Simulation summary

Calculations on Dy2ScNbO7 [Imma] with DFT-r2SCAN (remark: 4f moments left out) yield a magnetization M of 0.00 Bohr magnetons per atom.

Calculations on Li3Sr4PdP2 [R3m, rhombohedral] with DFT-r2SCAN yield a magnetization M of 0.08 Bohr magnetons per atom.

With DFT-r2SCAN, we obtain for LiBiO3 [C2/m] a magnetization M of 0.00 Bohr magnetons per atom.

With r2SCAN+rVV10, we obtain for Au3TaTe4 [P-43m, cubic] a magnetization M of 0.00 Bohr magnetons per atom.